Computed values

| Formula | Space group | System | Method | Remark | Result |
|---|---|---|---|---|---|
| In3Ga4SbAs6 | R3m, no. 160 | (0001)-plane biaxial strain: +1% | GGA-PBEsol | - | energy relative to the unstrained cell 1.843 meV/atom; mean in-plane stress, positive in tension 1.190 GPa |
| spinel CdAl2O4 | Fd-3m | at 4 GPa | r²SCAN | - | Poisson's ratio (Hill average) 0.349; longitudinal speed of sound in a polycrystal 7.656 km/s; transverse speed of sound in a polycrystal 3.691 km/s; elastic Debye temperature 567.2 K |
| BaSrCo4O8 | P-31m, no. 162 | - | BEEF-vdW | not the ground state | net magnetic moment 0.7 μB/atom |
| In2GaTe2S | P4mm | - | LAK | - | calculated band gap 0.0 eV |